With DFT-HSE06, we obtain for wurtzite ZnO containing 50 at.% beryllium relative to total cations (fully relaxed, single Zn24Be24O48 SQS) (remark: not checked against measurements) an ε⊥(0) relative to c at fixed strain of 8.79 and a static dielectric tensor component ε33 at fixed strain of 10.12.

Calculations on 5-atom Ir cluster on the Co(0001) surface (most favorable adsorption geometry found, cluster unreacted with the surface) with RPBE (remark: the same calculation in r2SCAN+rVV10 missed its lab check; a larger cell may hold a lower, longer shape; rests on an intact structure that is metastable against reacting with the surface) yield an island binding energy per atom with respect to well-separated adatoms (> 0 if bound) of 0.53 eV, an energy to remove one atom from the cluster as an isolated adatom of 0.73 eV, a formation energy per metal atom (reference: bulk metal) of 1.03 eV, an average binding energy per atom of the supported cluster, free-atom reference (positive = bound) of 5.50 eV and a dissociation energy into adsorbed 3-atom and 2-atom clusters of 1.25 eV.

Calculations on AlH(CH3)2 + Si2Cl6 → Al(SiCl3)(CH3)2 + SiHCl3 (silylation, gas phase) with transition-state theory with Eckart tunneling on PW6B95-D3(BJ)//ωB97X-D3(BJ) (remark: not checked against measurements; a far lower saddle may exist) yield a log₁₀[k∞(100 °C)/(cm³ molec⁻¹ s⁻¹)] of -21.5, a log₁₀[k∞(200 °C)/(cm³ molec⁻¹ s⁻¹)] of -20.1, a log₁₀[k∞(300 °C)/(cm³ molec⁻¹ s⁻¹)] of -19.2 and a log₁₀[k∞(400 °C)/(cm³ molec⁻¹ s⁻¹)] of -18.6.

Calculations on gaseous CHCF (10 Pa in 100 Pa N2) with unimolecular rate theory on CCSD(T)//PBE0-D3(BJ) (remark: the same calculation in ωB97M-V missed its lab check on main-group rates; faster routes may be missing) yield a log10(k_max / s⁻¹) for total one-step unimolecular decomposition at 100 °C, with k_max an upper bound of -60.5, a log10(k_max / s⁻¹) for total one-step unimolecular decomposition at 200 °C, with k_max an upper bound of -44.9, a log10(k_max / s⁻¹) for total one-step unimolecular decomposition at 300 °C, with k_max an upper bound of -34.8 and a log10(k_max / s⁻¹) for total one-step unimolecular decomposition at 400 °C, with k_max an upper bound of -27.8.

With PBEsol ΔSCF on r²SCAN+rVV10 geometries, we obtain for an Al atom (in CH3AlCl; bonded to C and Cl, and to 2 Si of the surface) of reacted AlMe2Cl (split into CH3AlCl (on Si) and CH3 (on Si)) on unpassivated silicon (100) in the p(2×2) tilted-dimer structure (adsorption density 0.85 nm⁻²) (remark: not checked against measurements; other products may be lower) an Al 2p3/2 binding energy shift relative to Al bonded to 2 C and Cl in gas-phase AlMe2Cl of -2.57 eV.

With r²SCAN+rVV10//rev-vdW-DF2, we obtain for an adlayer of atomic O on Co/Si-terminated CoSi2(110) (1.21 nm² cell) (remark: not checked against measurements; the surface itself rearranges; may be too high, as it was run without spin) an E_form per adsorbate (mean, 9.9 nm⁻², O2(g) reference) of -3.83 eV.

With PBEsol on r²SCAN+rVV10 geometries, we obtain for a RuAl(110)/Pca2_1-HfO2(001)/RuAl(110) heterostructure under short-circuit boundary conditions (8-cation-layer monodomain film, abrupt interfaces, CsCl-type RuAl electrodes strained to match, cubic fluorite as the polarization reference) (remark: the same calculation in HSE06 missed its lab check) a φBn at the interface where P points from the electrode into the film of 1.61 eV, a Schottky barrier for electrons ΦBn (P toward the contact) of 2.03 eV, a hole barrier height for polarization directed away from the interface of 2.81 eV and a Schottky barrier for holes ΦBp (P toward the contact) of 2.39 eV.

Calculations on the product complex of the vapor-phase ligand redistribution InF3 + BH3 → InHF2 + BH2F (singlet spin state) with PW6B95-D3(BJ)//ωB97X-D3(BJ) (remark: not checked against measurements) yield a H − H(separated reactants) at 298 K of -240.9 kJ/mol.